{"compound": "amorphous InGaZnO4 with a low mass density of 5.24 g cm⁻³", "system": "14 O atoms (those within 4 Å of the defect) at an O vacancy holding one H (charge -1; as H on metal; the missing O was bonded to 1 In and 2 Zn; nearest metals In at 1.7 Å, Zn at 1.8 Å, Zn at 1.9 Å, Zn at 2.5 Å and Zn at 3.2 Å)", "method": "r2SCAN", "remark": "not checked against measurements; a learned potential made the glass; metals trap two of the electrons, and in HSE06 such forms are almost never as stable as charge +1; without the cell's charged background, about 0.2 eV higher per unit of positive charge", "initial-state ⟨E_B(defect) − E_B(no defect)⟩ for the O 1s level of the same atoms [eV]": -0.02}